When a pair of In2S3 monolayers isostructural with α-In2Se3 and stacked as AbBcA (lower, fourfold side down) and BaCcB (upper, fourfold side up) (at +4% biaxial strain, sites lettered from the bottom, anions in capitals) is calculated with HSE06 on r²SCAN+rVV10 geometries (remark: not checked against measurements), the mean electrostatic potential at the upper layer's atoms minus the lower's is -38.4 mV.